Calculated properties

Within PET-OMAD-S (machine-learned potential), K2Be2AsBi [No. 187] is found to have a Hill shear modulus of 24.32 GPa, an aggregate Young's modulus Y (VRH) of 58.61 GPa, an elastic stiffness c11 of 98.64 GPa, an elastic stiffness c12 of 25.83 GPa, an elastic stiffness c13 of 7.95 GPa and an elastic stiffness c33 of 45.19 GPa.

Ag2InGaSe4 [I-4] was studied in DFT-r2SCAN, where its Hill shear modulus equals 15.31 GPa, its aggregate Young's modulus Y (VRH) equals 41.97 GPa, its elastic stiffness c11 equals 68.69 GPa, its elastic stiffness c12 equals 47.67 GPa and its elastic stiffness c13 equals 47.76 GPa.

BaAg2Al [No. 166] was studied in PET-OMat-S (machine-learned potential), where its Hill shear modulus equals 16.21 GPa, its aggregate Young's modulus Y (VRH) equals 42.88 GPa, its elastic stiffness c11 equals 79.45 GPa, its elastic stiffness c12 equals 35.83 GPa, its elastic stiffness c13 equals 19.29 GPa and its elastic stiffness c33 equals 62.23 GPa.

wurtzite SiGe [P63mc] was studied in DFT-PBE, where its Hill shear modulus equals 55.76 GPa, its aggregate Young's modulus Y (VRH) equals 133.6 GPa, its energy per atom referenced to the P-6m2 structure equals 1.53 meV atom⁻¹, its Poisson's ratio ν_H in the Hill approximation equals 0.198 and its H_V (empirical estimate) equals 8.420 GPa.